Q: What does DFT (r2SCAN) give for nickel replacing cobalt (Ni_Co) in CoSi₄ (space group P3₁21, No. 152) (substitution level 1/6)?
A: The lattice constant a is 5.722 Å, the lattice constant c is 7.244 Å, the mean distance from the doped site to its 8 nearest neighbours is 2.374 Å and the change in volume per atom is 0.434 %.